Computed values

With EAM (force field), we obtain for Co₂Pt₂Ni₃ (space group R3̄m) a Hill shear modulus of 59.35 GPa, a modulus of elasticity (Hill average) of 160.7 GPa, an elastic modulus C11 of 281.6 GPa, an elastic modulus C12 of 147.8 GPa, an elastic modulus C13 of 125.1 GPa and an elastic modulus C33 of 286.6 GPa.
With PET-OMat-S (machine-learned potential), we obtain for TiPtGe2 (space group Pmc21) a Hill shear modulus of 39.18 GPa, a modulus of elasticity (Hill average) of 106.2 GPa, an isotropic Poisson ratio (VRH) of 0.356, an aggregate compressional wave velocity VP of 4.304 km/s, a polycrystalline shear wave velocity of 2.038 km/s and an elastic-constant Debye temperature TD of 265.1 K.
With DFT (PBEsol), we obtain for PbGe3O8 (space group P2) a Hill shear modulus of 86.60 GPa, a modulus of elasticity (Hill average) of 227.3 GPa, a maximum zone-centre vibrational frequency of the computational cell of 738.2 cm-1, an E_mix (ref. PbO₂ and GeO₂, both Pbcn) of 52.92 meV per atom, an isotropic Poisson ratio (VRH) of 0.312 and an aggregate compressional wave velocity VP of 6.534 km/s.
Calculations on AuAgIn (space group I4mm) with MACE-MPA-0 (machine-learned potential) yield a Hill shear modulus of 13.96 GPa, a modulus of elasticity (Hill average) of 39.52 GPa, an elastic modulus C11 of 78.00 GPa, an elastic modulus C12 of 72.76 GPa, an elastic modulus C13 of 69.53 GPa and an elastic modulus C33 of 143.2 GPa.